## Se2TaTe2W (P-6m2, no. 187)
HSE06 results
remark: doubtful: it includes the strain energy of another functional's geometry
heat of formation: -0.44 eV/atom